{"compound": "tetragonal BiOBr", "system": "-3% (001) biaxial strain", "method": "MN15", "calculated minimum vertical band gap [eV]": 5.368, "median of the optical transition energies [eV]": 8.451, "experiment": "unstrained BiOBr (P4/nmm): smallest direct gap 3.0 eV (293 K, optical absorption)"}
{"compound": "C5H8Cl8Nb2O5", "space_group": "P2_1/c", "method": "HSE06+D3(BJ)", "calculated minimum vertical band gap [eV]": 3.567}
{"compound": "NaHfPO5", "space_group": "C2/c", "method": "B1WC", "calculated minimum vertical band gap [eV]": 6.230}
{"compound": "SnPt2S3Se3", "space_group": "Cm", "method": "HSE12", "calculated minimum vertical band gap [eV]": 1.452}
{"compound": "MgCdHg2Se4", "space_group": "P-1", "system": "+1.2% (010) biaxial strain", "method": "hybrid DFT (HSE06)", "calculated minimum vertical band gap [eV]": 2.096}
{"compound": "MgZn4SeTe4", "space_group": "R3m", "method": "DFT (PBEsol)", "calculated minimum vertical band gap [eV]": 0.683}
{"compound": "AuCuIn2Se2Te2", "space_group": "C2", "method": "hybrid DFT (HSE06)", "calculated minimum vertical band gap [eV]": 0.292}
{"compound": "Ga5Al3TeSe7", "space_group": "P3m1", "method": "LC-ωPBE", "calculated minimum vertical band gap [eV]": 5.874}
{"compound": "MgPb4S5", "space_group": "R-3m", "method": "SCAN+rVV10", "calculated minimum vertical band gap [eV]": 0.844}
{"compound": "CSe2", "space_group": "Pnma", "method": "rVV10", "calculated minimum vertical band gap [eV]": 1.925}
{"compound": "Hf2SnSiO8", "space_group": "P2/m", "method": "DD-RSH-CAM", "calculated minimum vertical band gap [eV]": 5.298}
{"compound": "KRhGeS4", "space_group": "Imma", "method": "LC-ωPBE", "calculated minimum vertical band gap [eV]": 5.565, "median of the optical transition energies [eV]": 9.397}